Calculated properties

Q: What does r2SCAN+rVV10 give for BaSnO3(110) on CdGeAs2(110)?
A: The work of separation is 1.24 J/m², the shortest distance across is 1.84 Å and the interface dipole is -0.497 eV.

Task: estimate the r2SCAN+rVV10 result for Au(110) on Ba3W2O9(01-12) (remark: this method failed a lab check: work of separation).
Answer: work of separation 0.604 J/m²

Q: What does r2SCAN+rVV10 give for rhombohedral GeTe(11-20) on tetragonal ZrO2(001)?
A: The work of separation is 0.340 J/m², the shortest distance across is 2.22 Å and the interface dipole is 0.0960 eV.

Q: What does r2SCAN+rVV10 give for W2C(010) on MgB7(011) (remark: this method failed a lab check: work of separation)?
A: The work of separation is 3.96 J/m².

Task: estimate the r2SCAN+rVV10 result for YCuO2(11-20) on CaNb2O4(100).
Answer: work of separation 1.49 J/m², shortest distance across 2.01 Å and interface dipole 0.266 eV

Task: estimate the r2SCAN+rVV10 result for Bi2Te2S(0001) on MoSe2(0001).
Answer: work of separation 0.264 J/m², shortest distance across 3.67 Å and interface dipole -0.0140 eV

Q: What does r2SCAN+rVV10 give for Mg2PN3(100) on NiF2(101)?
A: The work of separation is 2.21 J/m², the shortest distance across is 1.90 Å and the interface dipole is -2.76 eV.

Q: What does r2SCAN+rVV10 give for TiSe(10-10) on rhombohedral InSe(0001) (remark: this method failed a lab check: work of separation)?
A: The work of separation is 0.269 J/m².